| Crystal | Space group | Functional | Result |
|---|---|---|---|
| HfSiTa₂ | Cmcm, No. 63 | r2SCAN | N(EF) including spin-orbit coupling 0.57 per eV per atom; E_coh (SOC) 6.94 eV/atom |
| AgAuZn₆ | R3̄, No. 148 | r2SCAN | N(EF) including spin-orbit coupling 0.23 per eV per atom |
| GaMg₃Sn₄ | Pmmm, No. 47 | r2SCAN | N(EF) including spin-orbit coupling 0.40 per eV per atom |
| Ag2MnAlTe4 | I-4 | r²SCAN+rVV10 | N(EF) including spin-orbit coupling 0.38 per eV per atom |
| LaMg2AuGe | I4mm | r2SCAN | N(EF) including spin-orbit coupling 0.30 per eV per atom |
| CoNiPt₂ | Pmmm, No. 47 | r2SCAN | N(EF) including spin-orbit coupling 0.96 per eV per atom; E_coh (SOC) 5.00 eV/atom |
| MnRhSn | P63/mmc | r2SCAN | N(EF) including spin-orbit coupling 0.37 per eV per atom |
| Ga₃Pt₄SiY₂ | P4̄m2, No. 115 | r2SCAN | N(EF) including spin-orbit coupling 0.31 per eV per atom |
| Au₄Ca₂Sn₃Zn | P4̄m2, No. 115 | r2SCAN | N(EF) including spin-orbit coupling 0.39 per eV per atom |
| Ge₃La₂Pd₄Sn | P4̄m2, No. 115 | r2SCAN | N(EF) including spin-orbit coupling 0.60 per eV per atom |
| Au₄LaSn₁₂ | Im3̄, No. 204 | r2SCAN | N(EF) including spin-orbit coupling 0.32 per eV per atom |
| Sc4InBiO | Cmcm | r2SCAN | N(EF) including spin-orbit coupling 0.46 per eV per atom |
| GaSn₃Y₄ | Pmm2, No. 25 | r2SCAN | N(EF) including spin-orbit coupling 0.56 per eV per atom |
| AgBa₂Sn₆ | P3̄m1, No. 164 | r2SCAN | N(EF) including spin-orbit coupling 0.40 per eV per atom |
| Ag4Au4Sn | I4/mmm | r2SCAN | N(EF) including spin-orbit coupling 0.27 per eV per atom |
| Ba6AgTe2I3 | C2/m | r²SCAN+rVV10 | N(EF) including spin-orbit coupling 0.32 per eV per atom |